Simulation summary

- Ta6Ga5 (space group P63/mmc), r2SCAN structure: LAK product ρλ of resistivity and mean free path (constant mean free path, along a) 23.3 ×10⁻¹⁶ Ω m², product ρλ of resistivity and mean free path (constant mean free path, along c) 18.3 ×10⁻¹⁶ Ω m², product ρλ of resistivity and mean free path (constant mean free path, from the conductivity's mean over directions) 21.4 ×10⁻¹⁶ Ω m²
- RuYB₂ (space group Pnma, no. 62), geometry optimized at the r²SCAN level, axis convention b < a < c: HSE06 product ρλ of resistivity and mean free path (constant mean free path, along a) 24.5 ×10⁻¹⁶ Ω m², product ρλ of resistivity and mean free path (constant mean free path, along b) 23.1 ×10⁻¹⁶ Ω m², product ρλ of resistivity and mean free path (constant mean free path, along c) 28.0 ×10⁻¹⁶ Ω m², product ρλ of resistivity and mean free path (constant mean free path, from the conductivity's mean over directions) 25.0 ×10⁻¹⁶ Ω m²
- Tl₂PdSr (space group Cmcm, no. 63), r2SCAN cell and atomic positions, with b > c > a: HSE06 product ρλ of resistivity and mean free path (constant mean free path, along a) 13.5 ×10⁻¹⁶ Ω m², product ρλ of resistivity and mean free path (constant mean free path, along b) 18.5 ×10⁻¹⁶ Ω m², product ρλ of resistivity and mean free path (constant mean free path, along c) 16.8 ×10⁻¹⁶ Ω m², product ρλ of resistivity and mean free path (constant mean free path, from the conductivity's mean over directions) 16.0 ×10⁻¹⁶ Ω m²
- Ir₃Y₂Si₅ (space group Ibam, no. 72), DFT-r2SCAN optimised structure, c_0 < a_0 < b_0: PBEsol product ρλ of resistivity and mean free path (constant mean free path, along a) 35.8 ×10⁻¹⁶ Ω m², product ρλ of resistivity and mean free path (constant mean free path, along b) 31.3 ×10⁻¹⁶ Ω m², product ρλ of resistivity and mean free path (constant mean free path, along c) 22.7 ×10⁻¹⁶ Ω m², product ρλ of resistivity and mean free path (constant mean free path, from the conductivity's mean over directions) 28.9 ×10⁻¹⁶ Ω m²
- ReSi (space group P213), r2SCAN structure: PBEsol product ρλ of resistivity and mean free path (constant mean free path) 13.1 ×10⁻¹⁶ Ω m²
- RuLaGe₃ (space group I4mm, no. 107), after r2SCAN structural relaxation: HSE06 product ρλ of resistivity and mean free path (constant mean free path, along a) 24.2 ×10⁻¹⁶ Ω m², product ρλ of resistivity and mean free path (constant mean free path, along c) 13.3 ×10⁻¹⁶ Ω m², product ρλ of resistivity and mean free path (constant mean free path, from the conductivity's mean over directions) 19.0 ×10⁻¹⁶ Ω m²
- GeNb₃S₆ (space group P6₃/mcm, no. 193), after r2SCAN structural relaxation: HSE06 product ρλ of resistivity and mean free path (constant mean free path, along a) 24.2 ×10⁻¹⁶ Ω m², product ρλ of resistivity and mean free path (constant mean free path, along c) 391 ×10⁻¹⁶ Ω m², product ρλ of resistivity and mean free path (constant mean free path, from the conductivity's mean over directions) 35.2 ×10⁻¹⁶ Ω m²
- D03 Mg₃La, after r2SCAN structural relaxation: LAK product ρλ of resistivity and mean free path (constant mean free path) 17.9 ×10⁻¹⁶ Ω m²
- PdCoP (space group P4/nmm, no. 129), after r2SCAN structural relaxation: PBEsol product ρλ of resistivity and mean free path (constant mean free path, along a) 34.0 ×10⁻¹⁶ Ω m², product ρλ of resistivity and mean free path (constant mean free path, along c) 32.7 ×10⁻¹⁶ Ω m², product ρλ of resistivity and mean free path (constant mean free path, from the conductivity's mean over directions) 33.5 ×10⁻¹⁶ Ω m²
- Al₂Nb₃C (space group P4₁32, no. 213), after r2SCAN structural relaxation: r2SCAN with spin–orbit coupling product ρλ of resistivity and mean free path (constant mean free path) 35.8 ×10⁻¹⁶ Ω m²
- Al₃Y₂Si₂ (space group C2/m, no. 12), structure optimized with r2SCAN, axes chosen so that a > c > b: LAK product ρλ of resistivity and mean free path (constant mean free path, from the conductivity's mean over directions) 19.7 ×10⁻¹⁶ Ω m²
- Sn₂Ni₃ (space group Pnma, no. 62), geometry optimized at the r²SCAN level, axis convention b < a < c: LAK product ρλ of resistivity and mean free path (constant mean free path, along a) 10.3 ×10⁻¹⁶ Ω m², product ρλ of resistivity and mean free path (constant mean free path, along b) 16.8 ×10⁻¹⁶ Ω m², product ρλ of resistivity and mean free path (constant mean free path, along c) 20.2 ×10⁻¹⁶ Ω m², product ρλ of resistivity and mean free path (constant mean free path, from the conductivity's mean over directions) 14.6 ×10⁻¹⁶ Ω m²